First-principles data

When one Ru adatom at the triangular-microfaceted B step of the Os(0001) surface is calculated with RPBE (remark: the same calculation in r2SCAN+rVV10 missed its lab check on barriers; functionals disagree on its spin), the hopping barrier on the upper terrace is 0.614 eV, the hopping barrier along the step's foot is 0.613 eV, the barrier for descending the step by a hop, from its upper edge is 0.295 eV and the Ehrlich-Schwoebel barrier by a hop (descent saddle less terrace saddle) is -0.210 eV.

We ran DFT-PBEsol on one Fe adatom at the triangular-microfaceted B step of the Pd(111) surface (remark: the same calculation in r2SCAN+rVV10 missed its lab check on barriers; the adatom is metastable, as it's lower once it enters or rearranges the surface) and found that its hopping barrier on the upper terrace is 0.149 eV, its hopping barrier along the step's foot is 0.363 eV, its barrier for descending the step by a hop, from its upper edge is 0.821 eV, its Ehrlich-Schwoebel barrier by a hop (descent saddle less terrace saddle) is 0.714 eV, its barrier for descending the step by exchange, from its upper edge is 0.108 eV and its Ehrlich-Schwoebel barrier by exchange (descent saddle less terrace saddle) is 0.001 eV.

When a single Al adatom at a close-packed step of Ta(110) is calculated with RPBE (remark: the same calculation in r2SCAN+rVV10 missed its lab check on barriers), the hopping barrier on the upper terrace is 0.361 eV, the hopping barrier along the step's foot is 0.355 eV, the barrier for descending the step by a hop, from its upper edge is 0.870 eV, the Ehrlich-Schwoebel barrier by a hop (descent saddle less terrace saddle) is 0.451 eV, the barrier for descending the step by exchange, from its upper edge is 0.468 eV and the Ehrlich-Schwoebel barrier by exchange (descent saddle less terrace saddle) is 0.049 eV.

When one Ti adatom at the triangular-microfaceted B step of the Ag(111) surface is calculated with r2SCAN+rVV10 (remark: this method missed its lab check on barriers; the adatom is metastable, as it's lower once it enters or rearranges the surface), the hopping barrier on the upper terrace is 0.004 eV, the hopping barrier along the step's foot is 0.248 eV, the barrier for descending the step by a hop, from its upper edge is 0.585 eV, the Ehrlich-Schwoebel barrier by a hop (descent saddle less terrace saddle) is 0.581 eV, the barrier for descending the step by exchange, from its upper edge is 0.060 eV and the Ehrlich-Schwoebel barrier by exchange (descent saddle less terrace saddle) is 0.056 eV.

We ran RPBE on a single Cu adatom at a close-packed step of Nb(110) (remark: the same calculation in r2SCAN+rVV10 missed its lab check on barriers; the slab's magnetism may be an artefact) and found that its hopping barrier on the upper terrace is 0.251 eV, its hopping barrier along the step's foot is 0.291 eV, its barrier for descending the step by a hop, from its upper edge is 0.482 eV, its Ehrlich-Schwoebel barrier by a hop (descent saddle less terrace saddle) is 0.333 eV, its barrier for descending the step by exchange, from its upper edge is 0.862 eV and its Ehrlich-Schwoebel barrier by exchange (descent saddle less terrace saddle) is 0.712 eV.

When one In adatom at the triangular-microfaceted B step of the Hf(0001) surface is calculated with r2SCAN+rVV10 (remark: this method missed its lab check on barriers; the slab's magnetism may be an artefact), the hopping barrier on the upper terrace is 0.209 eV, the hopping barrier along the step's foot is 0.400 eV, the barrier for descending the step by a hop, from its upper edge is 0.806 eV, the Ehrlich-Schwoebel barrier by a hop (descent saddle less terrace saddle) is 0.637 eV, the barrier for descending the step by exchange, from its upper edge is 0.346 eV and the Ehrlich-Schwoebel barrier by exchange (descent saddle less terrace saddle) is 0.178 eV.

We ran DFT-PBEsol on a single Ag adatom at a B step (with a triangular microfacet) of Al(111) (remark: the same calculation in r2SCAN+rVV10 missed its lab check on barriers) and found that its hopping barrier on the upper terrace is 0.053 eV, its hopping barrier along the step's foot is 0.468 eV, its barrier for descending the step by a hop, from its upper edge is 0.244 eV, its Ehrlich-Schwoebel barrier by a hop (descent saddle less terrace saddle) is 0.159 eV, its barrier for descending the step by exchange, from its upper edge is 0.041 eV and its Ehrlich-Schwoebel barrier by exchange (descent saddle less terrace saddle) is -0.044 eV.

When a single Sb adatom at a close-packed step of Ir(100) is calculated with RPBE (remark: the same calculation in r2SCAN+rVV10 missed its lab check on barriers), the hopping barrier on the upper terrace is 0.969 eV, the hopping barrier along the step's foot is 0.589 eV, the barrier for descending the step by a hop, from its upper edge is 1.165 eV and the Ehrlich-Schwoebel barrier by a hop (descent saddle less terrace saddle) is 0.169 eV.